DFT results

Compound & Space group & Functional & Lowest ω_opt(Γ) (< 0 if imaginary) [cm-1] \\
\hline
Ti2GaN & R-3m & PET-OMat-S (machine-learned potential) & 130.6 \\